DFT results

Within TASK, the V_O + 2F defect close to the orthorhombic HfO2(100)/amorphous SiO2 interface (0.3 Å into the orthorhombic HfO2 from interface 1) (remark: one site in one model; a metastable level in HSE06; the same calculation in HSE06 missed its lab check) is found to have a transition level above valence band of orthorhombic HfO2 (+1/0) of 0.37 eV.